Relaxed structures from a DFT study of interstitial C in a stack of monoclinic HfO2(010) between TiN(001) electrodes with 3.7 more O per nm²

They can include metastable forms and reference structures, such as a clean host or a free molecule. Learned potentials proposed many of the starting structures, and made any amorphous part.

A periodic cell (CHf56N60O120Ti60), relaxed in r2SCAN:
297
Lattice="10.59 0 0 3.6134 10.0883 0 -0.6001 1.0899 30.2853" pbc="T T T"
N 8.753 0.355 0.043
N 4.68 1.214 0.095
N 11.139 2.071 0.092
N 7.025 2.889 0.103
N 2.934 3.758 0.064
N 9.399 4.54 0.122
N 11.797 6.218 0.081
N 7.663 7.089 0.086
N 3.527 7.968 0.063
N 10.022 8.745 0.126
N 5.916 9.662 0.065
N 5.306 5.435 0.154
N 6.727 0.791 2.109
N 2.611 1.641 2.095
N 9.089 2.467 2.111
N 4.975 3.312 2.112
N 11.464 4.152 2.116
N 7.346 4.991 2.141
N 3.241 5.847 2.114
N 9.715 6.655 2.112
N 5.604 7.537 2.095
N 12.076 8.343 2.102
N 7.973 9.198 2.123
N 3.851 10.047 2.082
Ti 8.781 0.358 2.157
Ti 4.669 1.199 2.179
Ti 11.142 2.061 2.16
Ti 7.033 2.903 2.187
Ti 2.915 3.745 2.17
Ti 9.405 4.557 2.183
Ti 5.303 5.426 2.19
Ti 11.774 6.236 2.183
Ti 7.659 7.094 2.183
Ti 3.544 7.961 2.168
Ti 10.02 8.762 2.182
Ti 5.913 9.639 2.156
Ti 2.607 1.646 4.218
Ti 4.974 3.309 4.247
Ti 5.608 7.516 4.211
Ti 12.075 8.364 4.235
Ti 7.985 9.2 4.245
Ti 3.844 10.048 4.228
N 8.781 0.368 4.268
Ti 6.73 0.78 4.257
N 4.665 1.209 4.277
N 11.148 2.051 4.275
Ti 9.097 2.457 4.257
N 7.037 2.885 4.271
N 2.923 3.739 4.265
Ti 11.464 4.147 4.295
N 9.404 4.565 4.269
Ti 7.345 4.983 4.293
N 5.293 5.416 4.271
Ti 3.241 5.845 4.26
N 11.77 6.258 4.265
Ti 9.708 6.669 4.259
N 7.658 7.093 4.266
N 3.548 7.946 4.265
N 10.025 8.771 4.275
N 5.915 9.623 4.265
Ti 5.292 5.427 6.349
Ti 11.773 6.291 6.349
Ti 7.636 7.109 6.348
N 5.611 7.507 6.348
Ti 5.919 9.614 6.323
Ti 8.792 0.349 6.378
N 6.722 0.778 6.422
Ti 4.637 1.207 6.369
N 2.607 1.646 6.397
Ti 0.578 2.041 6.377
N 9.103 2.459 6.427
Ti 7.025 2.862 6.355
N 4.971 3.308 6.392
Ti 2.927 3.734 6.355
N 11.463 4.168 6.424
Ti 9.405 4.554 6.356
N 7.346 4.972 6.426
N 3.238 5.859 6.412
N 9.706 6.666 6.415
Ti 3.572 7.961 6.362
N 12.083 8.362 6.403
Ti 10.026 8.773 6.365
N 7.98 9.195 6.39
N 3.858 10.045 6.39
N 5.941 9.591 8.271
N 8.779 0.345 8.417
N 4.642 1.204 8.45
N 7.034 2.839 8.415
N 2.915 3.788 8.417
N 9.417 4.544 8.449
N 5.292 5.399 8.426
N 11.738 6.32 8.435
N 7.648 7.089 8.392
N 3.591 7.955 8.405
N 10.02 8.763 8.431
N 0.585 2.046 8.502
Ti 6.768 0.826 8.606
Ti 4.857 3.338 8.634
Ti 11.508 4.272 8.571
Ti 7.329 4.859 8.584
Ti 3.276 5.933 8.586
Ti 9.646 6.614 8.591
Ti 9.169 2.466 8.655
Ti 7.97 9.258 8.701
Ti 3.891 9.939 8.704
Ti 2.546 1.554 8.765
Ti 5.761 7.448 8.825
Ti 11.971 8.356 8.76
C 5.907 9.623 9.642
O 4.83 3.29 10.423
O 3.205 6.377 10.434
O 7.051 0.953 10.537
O 7.347 4.442 10.468
O 11.709 4.438 10.515
O 9.257 6.6 10.478
O 9.347 2.278 10.555
O 5.879 7.04 10.617
O 11.653 8.512 10.619
O 8.416 9.332 10.595
O 3.404 9.753 10.586
O 2.344 1.909 10.782
Hf 0.598 2.682 11.412
Hf 6.402 2.716 11.436
Hf 4.348 8.059 11.446
Hf 9.812 8.265 11.56
Hf 12.398 10.435 11.695
Hf 7.042 10.475 11.748
Hf 2.539 5.304 11.994
Hf 7.976 5.629 11.962
O 5.075 1.476 12.448
O 5.633 9.154 12.683
O 10.32 1.425 12.751
O 4.083 6.57 12.791
O 9.443 6.785 12.921
O 7.657 1.722 13.019
O 1.134 3.93 13.002
O 6.501 4.13 12.951
O 9.071 4.272 12.996
O 2.978 9.03 12.991
O 10.972 9.287 12.97
O 3.727 4.115 13.099
O 8.285 9.174 13.078
O 12.088 6.537 13.159
O 6.815 6.606 13.246
O 2.502 1.419 13.357
Hf 5.2 5.417 14.011
Hf 10.523 5.433 14.04
Hf 4.431 10.415 14.032
Hf 9.653 10.544 13.999
Hf 2.577 3.117 14.504
Hf 7.881 3.243 14.45
Hf 7.06 8.204 14.48
Hf 12.325 8.221 14.463
O 6.157 2.151 15.115
O 0.87 2.041 15.207
O 5.346 7.132 15.191
O 10.69 7.122 15.239
O 9.311 4.546 15.536
O 3.168 9.57 15.52
O 5.837 9.571 15.536
O 8.492 9.622 15.549
O 11.118 9.621 15.548
O 1.357 4.542 15.568
O 4.027 4.538 15.572
O 6.673 4.575 15.582
O 8.797 2.088 15.87
O 2.702 7.106 15.867
O 8.005 7.142 15.892
O 3.539 2.082 15.951
Hf 10.524 3.146 16.607
Hf 5.243 3.169 16.631
Hf 4.39 8.181 16.61
Hf 9.707 8.22 16.612
Hf 2.634 5.412 17.043
Hf 12.382 10.475 17.042
Hf 7.935 5.433 17.063
Hf 7.106 10.456 17.053
O 5.208 1.438 17.746
O 10.473 1.442 17.747
O 4.334 6.486 17.762
O 9.634 6.497 17.759
O 1.205 4.027 18.092
O 6.504 4.042 18.108
O 5.663 9.078 18.078
O 10.964 9.089 18.087
O 3.855 4.029 18.175
O 9.143 4.037 18.165
O 3.008 9.077 18.157
O 8.314 9.075 18.171
O 2.552 1.431 18.521
O 7.843 1.45 18.512
O 6.988 6.494 18.506
O 12.288 6.484 18.502
Hf 5.278 5.422 19.207
Hf 10.577 5.422 19.197
Hf 4.441 10.462 19.191
Hf 9.745 10.47 19.207
Hf 2.58 3.154 19.634
Hf 7.877 3.167 19.644
Hf 7.038 8.21 19.633
Hf 12.334 8.201 19.632
O 0.868 2.086 20.335
O 6.165 2.095 20.346
O 5.331 7.133 20.341
O 10.622 7.135 20.334
O 4.012 4.55 20.682
O 9.31 4.552 20.685
O 3.175 9.591 20.672
O 5.814 9.587 20.741
O 8.466 9.602 20.676
O 11.115 9.589 20.748
O 1.359 4.536 20.755
O 6.657 4.547 20.771
O 3.514 2.099 21.098
O 8.836 2.096 21.078
O 2.689 7.126 21.076
O 7.984 7.138 21.079
Hf 5.218 3.167 21.795
Hf 10.526 3.153 21.786
Hf 4.379 8.198 21.776
Hf 9.683 8.201 21.784
Hf 2.623 5.411 22.221
Hf 7.926 5.449 22.229
Hf 7.072 10.463 22.214
Hf 12.383 10.481 22.218
O -0.123 1.465 22.978
O 5.131 1.49 22.974
O 4.309 6.499 22.966
O 9.612 6.516 22.974
O 1.202 4.003 23.294
O 3.831 4.02 23.306
O 6.482 4.04 23.316
O 9.159 4.066 23.325
O 2.993 9.083 23.292
O 5.638 9.056 23.261
O 8.29 9.088 23.267
O 10.955 9.075 23.269
O 7.797 1.51 23.59
O 1.625 6.499 23.594
O 6.949 6.504 23.643
O 2.492 1.408 23.683
Hf 9.766 10.468 24.32
Hf 5.274 5.429 24.369
Hf 10.596 5.408 24.381
Hf 4.419 10.393 24.381
Hf 2.614 3.095 24.807
Hf 7.926 3.206 24.796
Hf 7.094 8.231 24.818
Hf 12.371 8.175 24.803
O 5.486 7.009 25.648
O 10.766 7.108 25.644
O 6.405 1.948 25.685
O 8.579 9.53 25.733
O 1.051 1.818 25.831
O 4.001 4.458 25.779
O 3.24 9.328 25.802
O 11.199 9.689 25.839
O 1.355 4.344 25.893
O 9.367 4.567 25.864
O 5.81 9.518 25.859
O 9.04 2.092 26.038
O 2.782 6.794 25.985
O 8.207 7.083 26.027
O 6.696 4.449 26.055
O 3.654 2.021 26.286
Hf 9.777 8.362 26.829
Hf 5.226 3.131 26.939
Hf 4.257 7.986 26.855
Hf 10.51 3.142 27.191
Hf 8.128 5.578 27.349
Hf 7.972 1.042 27.407
Hf 2.551 5.248 27.38
Hf 5.934 10.878 27.408
O 9.904 1.263 28.239
O 11.195 5.058 28.215
O 6.349 2.013 28.276
O 1.732 2.615 28.251
O 8.718 3.758 28.271
O 4.164 4.281 28.313
O 5.04 9.092 28.33
O 11.104 9.348 28.295
O 6.53 6.017 28.374
O 3.074 6.962 28.364
O 9.122 7.233 28.363
O 7.539 10.34 28.374
Ti 10.952 5.262 30.102
Ti 8.518 3.633 30.236
Ti 6.635 6.102 30.184
Ti 5.042 8.706 30.247
Ti 11.419 9.369 30.234
Ti 7.471 10.278 30.187
Ti 3.17 11.118 30.165
Ti 6.152 1.922 30.264
Ti 1.971 2.676 30.257
Ti 4.355 4.353 30.267
Ti 2.702 6.993 30.257
Ti 9.075 7.672 30.254

A periodic cell (Hf56N60O120Ti60), relaxed in r2SCAN:
296
Lattice="10.59 0 0 3.6134 10.0883 0 -0.6001 1.0899 30.2853" pbc="T T T"
N 8.733 0.328 0.044
Ti 4.931 3.243 0
Ti 9.654 6.554 -0.002
N 4.654 1.186 0.1
N 11.113 2.043 0.104
N 7 2.867 0.111
N 2.908 3.733 0.071
N 9.373 4.516 0.12
N 11.774 6.192 0.086
N 7.637 7.066 0.096
N 3.501 7.949 0.074
N 9.994 8.728 0.141
N 5.891 9.635 0.096
N 5.283 5.411 0.165
N 6.701 0.763 2.128
N 2.582 1.613 2.112
N 9.062 2.439 2.132
N 4.949 3.284 2.124
N 11.435 4.123 2.133
N 3.215 5.821 2.126
N 9.689 6.628 2.129
N 5.576 7.511 2.112
N 12.047 8.318 2.12
N 7.945 9.17 2.145
N 3.823 10.022 2.11
Ti 8.751 0.33 2.163
Ti 4.645 1.166 2.186
Ti 11.114 2.03 2.163
Ti 7.003 2.876 2.192
Ti 2.891 3.72 2.179
Ti 9.377 4.53 2.183
N 7.32 4.964 2.156
Ti 5.276 5.401 2.203
Ti 11.749 6.213 2.188
Ti 7.629 7.071 2.197
Ti 3.517 7.935 2.182
Ti 9.992 8.733 2.194
Ti 5.886 9.609 2.179
Ti 2.576 1.608 4.237
Ti 5.575 7.5 4.24
N 8.749 0.337 4.274
Ti 6.699 0.751 4.279
N 4.636 1.181 4.281
N 11.117 2.022 4.278
Ti 9.062 2.432 4.283
N 7.005 2.856 4.285
Ti 4.947 3.277 4.251
N 2.894 3.706 4.275
Ti 11.434 4.115 4.316
N 9.375 4.535 4.279
Ti 7.318 4.948 4.311
N 5.263 5.386 4.278
Ti 3.21 5.813 4.27
N 11.74 6.222 4.277
Ti 9.682 6.634 4.266
N 7.628 7.063 4.27
N 3.516 7.914 4.268
Ti 12.046 8.333 4.256
N 9.995 8.741 4.285
Ti 7.942 9.174 4.297
N 5.883 9.594 4.271
Ti 3.823 10.018 4.29
Ti 7.613 7.056 6.343
Ti 8.752 0.317 6.385
N 6.688 0.744 6.432
Ti 4.611 1.194 6.371
N 2.575 1.602 6.411
Ti 0.542 2.021 6.39
N 9.062 2.428 6.44
Ti 6.985 2.832 6.379
N 4.945 3.275 6.404
Ti 2.902 3.689 6.367
N 11.436 4.128 6.437
Ti 9.378 4.526 6.383
N 7.313 4.939 6.426
Ti 5.253 5.375 6.35
N 3.203 5.812 6.423
Ti 11.743 6.238 6.368
N 9.679 6.631 6.42
N 5.574 7.486 6.393
Ti 3.523 7.912 6.356
N 12.045 8.323 6.425
Ti 9.993 8.736 6.376
N 7.938 9.167 6.428
Ti 5.885 9.599 6.362
N 3.827 10.01 6.425
N 8.741 0.321 8.449
N 4.619 1.171 8.432
N 2.902 3.713 8.44
N 5.254 5.384 8.44
N 7.614 7.037 8.377
N 3.528 7.913 8.392
N 5.882 9.589 8.45
N 0.52 2.022 8.53
Ti 9.095 2.44 8.543
N 6.99 2.804 8.487
N 9.39 4.515 8.489
Ti 7.287 4.896 8.54
N 11.719 6.257 8.461
N 9.981 8.72 8.492
Ti 6.719 0.751 8.584
Ti 11.479 4.174 8.556
Ti 3.247 5.89 8.599
Ti 9.626 6.591 8.556
Ti 5.67 7.45 8.635
Ti 7.934 9.21 8.578
Ti 3.81 9.949 8.573
Ti 2.539 1.574 8.748
Ti 4.873 3.279 8.671
Ti 11.978 8.293 8.688
O 4.947 3.216 10.46
O 7.316 4.588 10.463
O 3.253 6.331 10.469
O 9.256 6.673 10.473
O 5.84 7.482 10.452
O 8.115 9.292 10.525
O 3.56 9.71 10.507
O 6.907 0.691 10.594
O 2.516 1.497 10.551
O 8.922 2.302 10.626
O 11.763 4.311 10.57
O 11.744 8.484 10.604
Hf 6.64 2.691 11.321
Hf 9.788 8.426 11.394
Hf 4.312 8.044 11.519
Hf 10.522 3.142 11.621
Hf 12.44 10.344 11.577
Hf 3.567 0.511 11.916
Hf 8.025 5.726 11.923
Hf 2.569 5.257 12.011
O 10.511 1.419 12.539
O 5.232 1.529 12.5
O 5.672 9.175 12.748
O 9.211 4.239 12.783
O 4.125 6.536 12.824
O 6.619 4.119 12.931
O 9.524 6.827 12.861
O 11.019 9.255 12.928
O 7.797 1.685 13.032
O 3.006 9.096 12.974
O 1.144 4.009 13.105
O 3.774 4.085 13.102
O 8.384 9.184 13.062
O 6.83 6.647 13.187
O 12.184 6.556 13.195
O 2.606 1.455 13.445
Hf 5.265 5.386 14.006
Hf 4.483 10.467 14.003
Hf 9.759 10.531 14.002
Hf 10.575 5.556 14.056
Hf 2.597 3.173 14.542
Hf 7.88 3.217 14.453
Hf 7.073 8.244 14.452
Hf 12.373 8.264 14.452
O 6.214 2.158 15.131
O 0.86 2.094 15.165
O 5.4 7.131 15.184
O 10.739 7.177 15.254
O 9.308 4.556 15.427
O 3.213 9.599 15.491
O 5.862 9.597 15.534
O 8.516 9.649 15.535
O 11.16 9.654 15.541
O 1.367 4.59 15.624
O 4.053 4.561 15.567
O 6.689 4.585 15.573
O 8.823 2.109 15.884
O 2.737 7.14 15.872
O 8.04 7.16 15.855
O 3.542 2.122 15.993
Hf 5.262 3.182 16.645
Hf 10.536 3.185 16.603
Hf 4.428 8.195 16.592
Hf 9.72 8.258 16.62
Hf 7.948 5.469 17.048
Hf 12.423 10.495 17.048
Hf 2.663 5.447 17.061
Hf 7.127 10.474 17.057
O 5.242 1.446 17.74
O 10.519 1.465 17.727
O 9.66 6.511 17.731
O 4.369 6.51 17.762
O 1.221 4.041 18.111
O 6.523 4.061 18.102
O 9.156 4.064 18.128
O 5.69 9.094 18.073
O 10.99 9.11 18.081
O 3.878 4.05 18.178
O 3.037 9.098 18.151
O 8.34 9.086 18.166
O 2.586 1.44 18.536
O 7.88 1.464 18.516
O 7.014 6.512 18.495
O 12.308 6.506 18.507
Hf 5.299 5.436 19.215
Hf 10.594 5.441 19.196
Hf 4.466 10.476 19.193
Hf 9.77 10.484 19.216
Hf 2.593 3.172 19.64
Hf 7.896 3.186 19.64
Hf 7.056 8.227 19.637
Hf 12.356 8.223 19.637
O 0.88 2.1 20.333
O 6.181 2.115 20.336
O 5.35 7.148 20.34
O 10.633 7.157 20.323
O 4.025 4.564 20.683
O 9.323 4.561 20.665
O 3.192 9.603 20.668
O 5.829 9.599 20.739
O 8.481 9.613 20.672
O 11.131 9.605 20.748
O 1.368 4.554 20.761
O 6.671 4.562 20.766
O 3.523 2.113 21.105
O 8.843 2.113 21.08
O 2.698 7.139 21.079
O 7.995 7.148 21.077
Hf 5.229 3.177 21.799
Hf 10.535 3.164 21.79
Hf 4.39 8.206 21.782
Hf 9.692 8.21 21.789
Hf 2.632 5.422 22.232
Hf 7.934 5.458 22.236
Hf 7.081 10.475 22.223
Hf 12.393 10.496 22.227
O -0.11 1.473 22.974
O 5.147 1.494 22.966
O 4.32 6.505 22.966
O 9.623 6.52 22.969
O 1.21 4.01 23.298
O 3.84 4.025 23.309
O 6.491 4.047 23.311
O 9.164 4.073 23.325
O 2.998 9.091 23.293
O 5.645 9.064 23.26
O 8.296 9.093 23.267
O 10.962 9.083 23.269
O 7.806 1.515 23.595
O 1.629 6.505 23.6
O 6.956 6.509 23.645
O 2.503 1.413 23.691
Hf 9.771 10.473 24.33
Hf 5.281 5.427 24.379
Hf 10.599 5.41 24.391
Hf 4.423 10.396 24.387
Hf 2.615 3.101 24.817
Hf 7.927 3.212 24.808
Hf 7.096 8.231 24.826
Hf 12.367 8.182 24.811
O 5.477 7.016 25.645
O 10.756 7.115 25.644
O 6.394 1.961 25.678
O 8.576 9.533 25.734
O 1.048 1.82 25.829
O 3.995 4.468 25.782
O 3.242 9.328 25.803
O 11.194 9.695 25.846
O 1.348 4.345 25.898
O 9.361 4.568 25.868
O 5.809 9.52 25.859
O 9.029 2.087 26.048
O 6.689 4.457 26.05
O 2.765 6.799 25.997
O 8.195 7.081 26.041
O 3.65 2.029 26.301
Hf 9.767 8.363 26.842
Hf 4.245 7.981 26.864
Hf 5.225 3.144 26.952
Hf 10.5 3.134 27.204
Hf 7.958 1.044 27.431
Hf 2.534 5.248 27.398
Hf 8.14 5.578 27.377
Hf 5.932 10.876 27.405
O 9.896 1.244 28.245
O 11.174 5.038 28.221
O 6.323 2.002 28.279
O 1.709 2.589 28.265
O 8.698 3.73 28.27
O 4.14 4.271 28.32
O 5.024 9.088 28.34
O 11.084 9.343 28.3
O 6.52 5.996 28.377
O 3.063 6.956 28.375
O 9.114 7.227 28.369
O 7.523 10.312 28.379
Ti 10.931 5.237 30.125
Ti 6.611 6.078 30.191
Ti 7.45 10.246 30.187
Ti 3.143 11.093 30.158
Ti 6.12 1.898 30.281
Ti 1.954 2.651 30.278
Ti 8.491 3.606 30.256
Ti 2.674 6.969 30.273
Ti 5.015 8.682 30.254
Ti 11.397 9.351 30.251
